| compound | case | functional | angle between the new bond and the bond to the leaving group [degrees] |
|---|---|---|---|
| earliest intermediate in the cleavage of the W-O bond joining WO₂(OH) to OWO₂OH (a WO₃ cluster model) by aqueous HF₂⁻ accompanied by NH₄⁺ | 3 further explicit waters, etchant at 1 mol/L, its parts already together, a path on which the metal first binds the new group; at this point: with the bond whole and a new group other than water on the metal | B3LYP-D4/C-PCM | 151 |
| intermediate in the aqueous cleavage of the Ga-O bond of Ga(OH)2(H2O)-OIn(OH)2(H2O) (a cluster model of an oxide of In, Ga, Zn or Sn, such as IGZO or ITO) by F⁻ | 3 further explicit waters, etchant at 1 mol/L, a path on which the metal first binds the new group; at this point: with the bond whole and a new group other than water on the metal | B3LYP-D4/C-PCM | 176 |